Calculations on a Ga atom (bonded to 5 O; to 4 O without the defect; 3.26 Å from the defect) at an O vacancy (charge +2; the missing O was bonded to 2 In and 1 Zn; nearest metals In at 2.5 Å, Zn at 2.6 Å, In at 2.7 Å, Ga at 3.3 Å and Ga at 3.6 Å) in low-density amorphous structure of InGaZnO4 at 4.75 grams per cubic centimetre with LAK on r2SCAN geometries (remark: such values missed their lab check; a learned potential made the glass; the structure isn't a minimum in HSE06; includes a lasting rearrangement of the glass) yield a quadrupole coupling C_Q of ⁷¹Ga of -10.2 MHz.